{"compound": "PtPd2Ti", "space_group": "Amm2", "method": "DFT (r2SCAN)", "resistivity–mean free path product along the worst axis [×10⁻¹⁶ Ω m²]": 41.6}